Calculated properties

interstitial hydrogen close to the interface of SiO2 with the (1-100) face of 4H-SiC, 0.1 Å into the 4H-SiC from interface 1, bonded to 1 O at charge +1, bonded to 1 O at charge -1, Fermi level at the VBM of 4H-SiC, against H2 molecules | HSE06 (remark: one site in one model; the H stays a proton, with its electrons on the stack's own atoms; its depth differs with its charge; not checked against measurements) | ΔEf, charge state -1: 3.35 eV
molecular O2 interstitial defect in a-InGaZnO4 cooled at a rate of 270 K ps⁻¹, at a site beside a void where it rests at charge 0 as a triplet O2 molecule, with O bonded to no metal, and O bonded to In at 2.52 Å, Fermi level at the conduction band minimum, against O2 gas | r2SCAN (remark: a learned potential made the glass; not checked against measurements, and a related check on crystals missed; without dispersion; one site in one model) | ΔEf (charge 0): 0.48 eV | ΔEf (charge -1): 0.04 eV
PH2 adsorbed on Si-terminated PtSi(011) (axes b < a < c) | RPBE//rev-vdW-DF2 (remark: the same calculation in rev-vdW-DF2 missed its lab check) | formation energy relative to PH3(g) and H2(g): -0.69 eV
cyclo[C(CH3)CH2CH2CHCH] adsorbed on Pt(111) | optB88-vdW//rev-vdW-DF2 (remark: the same calculation in rev-vdW-DF2 missed its lab check) | formation energy relative to CH4(g) and H2(g): 3.89 eV